Within transition-state theory on optB88-vdW//r2SCAN+rVV10, tetrakis(dimethylamido)hafnium adsorbed on a full inhibitor layer of benzenethiol (bound by PhSH → C6H5S* + ½ H2; 1.9 per nm²) on clean (0001) surface of ruthenium (1.57 nm² periodic slab, gas held at 10 Pa) (remark: not checked against measurements; with estimated vibrations) is found to have a log10 of the fractional coverage of physisorbed or chemisorbed intact molecules in equilibrium with the gas at 250 °C, not counting reactions of -6.3. Within rev-vdW-DF2//r2SCAN+rVV10, the reaction Co(CO)3(NO) → O* + C3CoNO3* on bare TiN(100) (1.16 nm² cell) (remark: not checked against measurements; its electronic state is in doubt; other bonds change too) is found to have a reaction energy before product desorption, relative to the separated reactants, with the surface annealed of -2.59 eV. Within r2SCAN+rVV10, the reaction O-H* + ZrCp(NMe2)3 → O-Zr(C5H5)(NMe2)2* + HNMe2 (ZrCp(NMe2)3 = (cyclopentadienyl)tris(dimethylamido)zirconium) at a full inhibitor layer of (dimethylamino)trimethylsilane (bound by SiMe3(NMe2) + H* → SiC3H9* + C2H7N; 2.5 per nm²) on amorphous HfO2 with 6.7 OH per nm² (1.19 nm² cell) (remark: not checked against measurements; a surface atom is drawn up, over an unknown barrier; one patch of a glass that a learned potential made) is found to have an energy change of reaction from isolated reactants to adsorbed products of 0.37 eV. The reaction Hf(MeCp)2Me2 → C14H19Hf* + H* (by C-H scission; Hf(MeCp)2Me2 = dimethylbis(methylcyclopentadienyl)hafnium) at a full inhibitor layer of acetic acid (bound by AcOH → C2H3O2* + ½ H2; 7.4 per nm²), less one molecule per cell, on bare W(110) (1.48 nm² cell) was studied in rev-vdW-DF2//r2SCAN+rVV10 (remark: not checked against measurements), where its apparent barrier (transition state vs. separated reactants) equals 2.36 eV and its change in transition-state energy on inhibition, inhibited minus uninhibited, most favourable site on each surface equals 4.43 eV. The reaction Ru(EtCp)2 → C14H17Ru* + H* (by C-H scission; Ru(EtCp)2 = bis(ethylcyclopentadienyl)ruthenium) at a full inhibitor layer of 1,2,4-triazole (bound by triazole → C2H2N3* + ½ H2; 5.4 per nm²), less one molecule per cell, on clean (111) surface of copper (1.48 nm² periodic slab, gas held at 10 Pa) was studied in transition-state theory on r2SCAN+rVV10 (remark: not checked against measurements; an unconfirmed saddle; the inhibitors move aside, over an unknown barrier; with estimated vibrations), where its kB T² d ln k/dT for the reaction from the adsorbed state at 250 °C equals 1.86 eV, its log10 of the prefactor of the reaction from the adsorbed state in s⁻¹ at 250 °C equals 13.9, its log10 of the rate constant from the adsorbed state in s⁻¹ at 250 °C equals -4.1, its log kb (base 10, backward reaction, s⁻¹) at 250 °C equals 9.0 and its log10 of the probability of reaction per gas-surface collision at 250 °C equals -16.1. Within optB88-vdW//r2SCAN+rVV10, the reaction [C8H17O3P]H* + Ru(EtCp)2 → [C8H17O3P]Ru(EtCp)* + EtCpH (Ru(EtCp)2 = bis(ethylcyclopentadienyl)ruthenium) at a full inhibitor layer of octylphosphonic acid (bound by OctPO3H2 + OH* → PC8H18O3* + H2O; 4.1 per nm²), less one molecule per cell, on a-SiO2 with a surface OH coverage of 4.1 per nm² (A = 1.45 nm² per cell) (remark: not checked against measurements; one patch of a glass that a learned potential made; the reference layer relaxed to a lower form; the slab has a lower form) is found to have an energy change of reaction from isolated reactants to adsorbed products of 1.45 eV.